{"formula": "otherwise hydrogen-terminated Si(110) surface", "case": "reaction SiCl4(g) → SiCl3* + Cl* (dissociative adsorption) at two bonded surface atoms (bare Si and bare Si), 1.25 nm² surface cell", "xc": "r²SCAN+rVV10", "remark": "not checked against measurements", "adsorption energy before reaction (negative if bound) [eV]": -0.35, "reaction energy relative to the separated reactants [eV]": -2.26}